Calculated properties

Q: What does MACE-MPA-0 (machine-learned potential) give for TaAlPt₄ (space group F4̄3m, cubic)?
A: The energy of formation is -0.20 eV per atom.

Task: estimate the PET-OMat-S (machine-learned potential) result for YScAlN₃ (space group P3m1, trigonal) (under uniaxial strain of +2% in the [0001] direction).
Answer: energy relative to the unstrained cell 5.322 meV/atom and uniaxial stress, positive in tension 7.406 GPa